First-principles data

Co4Ni3(100) surface (Immm), thickness t = 6.1 Å | r²SCAN | work function 4.4 eV